First-principles data

compound; space group; theory; formation energy [eV/atom]
ordered Mg0.5Zn0.5Y2O4; F-43m, no. 216; MACE-MPA-0 (machine-learned potential); -3.12